Computed values

| Crystal | Symmetry | System | Method | Remark | Result | experimental value |
|---|---|---|---|---|---|---|
| monoclinic MgVF5 | C2/c | - | r²SCAN | - | maximum atom-resolved spin moment 1.872 Bohr magnetons | - |
| metacinnabar (mercury sulfide) | - | (110) surface, thickness t = 8.3 Å | r²SCAN | - | ionization potential (IP) 5.78 eV | HgS (phase not stated): ionisation energy = 5.9 eV (photoelectric threshold) |
| Cd2Hg2SeTe3 | R3m | (11-20) surface, 11.6 Å film | PBE+D3(BJ) | doubtful: it includes the strain energy of another functional's geometry | γ_surf 0.32 J/m2 | - |
| BaSnS2 | - | thin film exposing the (010) face, thickness of about 12 Å, with substitution of the outermost Ba by Ca | PBEsol | - | E_vac − E_CBM 2.66 eV | - |